Calculated properties

amorphous In-Ga oxide (In:Ga = 2:1), In atom (with a share of the trapped electrons; neighbours O at 2.15, 2.22, 2.23 and 2.55 Å; nearest metal In at 3.05 Å; 1.82 Å from the defect) at an O vacancy with one H 4.3 Å away (charge -1; as H on metal; the missing O was bonded to 2 In and 1 Ga; the metals nearest to the vacant site are In at 1.8 Å, In at 2.0 Å, In at 2.2 Å, In at 2.3 Å and In at 3.8 Å)
functional: r2SCAN ΔSCF
remark: not checked against measurements; a learned potential made the glass; it may ionize in a larger cell; metals trap two of the electrons, and in HSE06 such forms are almost never as stable as charge +1; without the cell's charged background, about 0.2 eV higher per unit of positive charge
In 3d chemical shift in binding energy, referenced to the average of all In sites in the defect-free film: -0.17 eV

indium gallium oxide (amorphous, 1 In per 2 Ga), In atom (neighbours O at 2.06, 2.12, 2.14, 2.21 and 2.29 Å; nearest metal In at 3.12 Å; 2.2 Å from the defect) at an O vacancy (charge +2; the missing O was bonded to 2 In and 1 Ga; nearest metals In at 2.2 Å, In at 2.3 Å, Ga at 2.8 Å, Ga at 3.3 Å and Ga at 3.5 Å)
functional: LAK ΔSCF on r2SCAN geometries
remark: not checked against measurements; a learned potential made the glass; includes a lasting rearrangement of the glass; without the cell's charged background, about 0.2 eV higher per unit of positive charge
In 3d chemical shift in binding energy, referenced to the average of all In sites in the defect-free film: 0.59 eV

a-InGaZnO (In:Ga:Zn = 4:1:1), In atom (with a share of the trapped electrons; neighbours O at 2.18, 2.19, 2.23 and 2.56 Å; nearest metal In at 2.95 Å; 1.73 Å from the defect) at an O vacancy with one H 3.5 Å away (charge -1; as H on metal; the missing O was bonded to 2 In and 1 Ga; the metals nearest to the vacant site are In at 1.7 Å, In at 1.8 Å, In at 2.1 Å, In at 3.0 Å and In at 3.6 Å)
functional: r2SCAN ΔSCF
remark: not checked against measurements; a learned potential made the glass; it may ionize in a larger cell; metals trap two of the electrons, and in HSE06 such forms are almost never as stable as charge +1; without the cell's charged background, about 0.2 eV higher per unit of positive charge
In 3d chemical shift in binding energy, referenced to the average of all In sites in the defect-free film: -0.27 eV

amorphous In-Zn oxide (In:Zn = 1:2), In atom (with a share of the trapped electrons; neighbours O at 2.18, 2.21, 2.22 and 2.35 Å; nearest metal Zn at 2.65 Å; 1.7 Å from the defect) at an O vacancy (charge 0; the missing O was bonded to 2 In and 2 Zn; nearest metals In at 1.7 Å, Zn at 2.1 Å, Zn at 2.4 Å, In at 2.6 Å and Zn at 3.2 Å)
functional: r2SCAN ΔSCF
remark: not checked against measurements; a learned potential made the glass; it may ionize in a larger cell
In 3d chemical shift in binding energy, referenced to the average of all In sites in the defect-free film: -0.32 eV

bilayer of a-HfO₂ on top of a-In₂O₃, In atom (bonded to 5 O at 2.03 to 2.50 Å; 2.4 Å from the defect's centre; 3.1 Å into the amorphous In2O3 from the interface) at an O vacancy (charge 0; 1.3 Å into the amorphous In2O3 from the interface) in a stack
functional: HSE06 ΔSCF
remark: atoms' shifts narrowly missed their lab check; one small model of the interface
ΔEB(In 3d) referenced to the average line position inside the a-In₂O₃ layer without the defect: -0.14 eV

amorphous Al2O3 on amorphous InGaZnO4, In atom (bonded to 5 O at 2.04 to 2.43 Å; 3.5 Å from the defect's centre; 0.5 Å into the amorphous InGaZnO4 from the interface) at an O vacancy with added S (charge +6; 0.9 Å into the amorphous InGaZnO4 from the interface) in a stack
functional: PBEsol ΔSCF on HSE06 geometries
remark: atoms' shifts narrowly missed their lab check; one small model of the interface; includes a wider rearrangement of the stack; an unsure alignment; atoms move off their sites; a final state kept from drawing electrons into an empty level
ΔEB(In 3d) referenced to the average line position inside the a-InGaZnO₄ layer without the defect: 1.20 eV
initial-state (IS) core-level shift ΔEIS of In 3d, with the mean binding energy inside the defect-free amorphous InGaZnO₄ taken as zero: 1.15 eV
In 3d binding energy shift arising from final-state effects, relative to the average line inside the amorphous InGaZnO₄ in the absence of the defect: 0.05 eV

amorphous In-Zn oxide (In:Zn = 1:3), In atom (with a share of the trapped electrons; neighbours O at 2.15, 2.18, 2.33 and 2.50 Å; H at 2.40 Å; nearest metal Zn at 2.94 Å; 1.75 Å from the defect) at an O vacancy holding one H (charge -1; as H on metal; the missing O was bonded to 1 In and 3 Zn; nearest metals In at 1.7 Å, Zn at 1.9 Å, Zn at 2.0 Å, Zn at 2.2 Å and Zn at 3.1 Å)
functional: LAK ΔSCF on r2SCAN geometries
remark: not checked against measurements; a learned potential made the glass; it may ionize in a larger cell; metals trap two of the electrons, and in HSE06 such forms are almost never as stable as charge +1; without the cell's charged background, about 0.2 eV higher per unit of positive charge
In 3d chemical shift in binding energy, referenced to the average of all In sites in the defect-free film: -0.52 eV

amorphous InGaZnO4 (cooled at 3 K/ps), metal with a share of the trapped electrons at an O vacancy (charge 0)
functional: LAK ΔSCF on r2SCAN geometries
remark: not checked against measurements; a learned potential made the glass; some sites may ionize in a larger cell; some sites include a lasting rearrangement of the glass
mean In 3d binding energy of the 9 sites bound to 5 O minus that of all In atoms in the defect-free film: -0.36 eV

amorphous In-Ga-Zn oxide (In:Ga:Zn = 2:1:3), In atom (with a share of the trapped electrons; neighbours O at 2.10, 2.10 and 2.14 Å; nearest metal Zn at 2.59 Å; 3.96 Å from the defect) at interstitial H (charge -1; as a hydroxyl; nearest metals Zn at 2.6 Å, Zn at 2.6 Å, In at 2.6 Å, In at 2.8 Å and In at 2.8 Å)
functional: r2SCAN ΔSCF
remark: not checked against measurements; a learned potential made the glass; it may ionize in a larger cell; metals trap two of the electrons, and in HSE06 such forms are almost never as stable as charge +1; includes a lasting rearrangement of the glass; without the cell's charged background, about 0.2 eV higher per unit of positive charge
In 3d chemical shift in binding energy, referenced to the average of all In sites in the defect-free film: -0.81 eV

amorphous In-Zn oxide (In:Zn = 5:1), In atom (with a share of the trapped electrons; neighbours O at 2.06, 2.22, 2.23 and 2.37 Å; nearest metal In at 2.93 Å; 1.95 Å from the defect) at an O vacancy holding one H (charge -1; as H on metal; the missing O was bonded to 3 In; nearest metals In at 1.7 Å, In at 1.9 Å, In at 2.3 Å, Zn at 3.0 Å and In at 3.8 Å)
functional: HSE06 ΔSCF on r2SCAN geometries
remark: not checked against measurements; a learned potential made the glass; it may ionize in a larger cell; metals trap two of the electrons, and in HSE06 such forms are almost never as stable as charge +1; without the cell's charged background, about 0.2 eV higher per unit of positive charge
In 3d chemical shift in binding energy, referenced to the average of all In sites in the defect-free film: -0.50 eV

amorphous In-Zn oxide (In:Zn = 2:1), In atom (with a share of the trapped electrons; neighbours O at 2.08, 2.41, 2.41 and 2.45 Å; nearest metal In at 3.04 Å; 1.54 Å from the defect) at an O vacancy with one H 2.7 Å away (charge -1; as H on metal; the missing O was bonded to 3 In and 1 Zn; the metals nearest to the vacant site are In at 1.5 Å, In at 2.1 Å, Zn at 2.2 Å, In at 2.4 Å and In at 3.7 Å)
functional: HSE06 ΔSCF on r2SCAN geometries
remark: not checked against measurements; a learned potential made the glass; it may ionize in a larger cell; metals trap two of the electrons, and in HSE06 such forms are almost never as stable as charge +1; without the cell's charged background, about 0.2 eV higher per unit of positive charge
In 3d chemical shift in binding energy, referenced to the average of all In sites in the defect-free film: -0.48 eV

model 2 of the amorphous SiO₂/amorphous InGaZnO₄ heterostructure, In atom (bonded to 6 O at 2.07 to 2.38 Å; 3.4 Å from the defect's centre; 0.1 Å into the amorphous InGaZnO4 from the interface) at an O vacancy with added H and F (charge +2; 0.9 Å into the amorphous InGaZnO4 from the interface) in a stack
functional: HSE06 ΔSCF
remark: atoms' shifts narrowly missed their lab check; one small model of the interface
ΔEB(In 3d) referenced to the average line position inside the a-InGaZnO₄ layer without the defect: 0.79 eV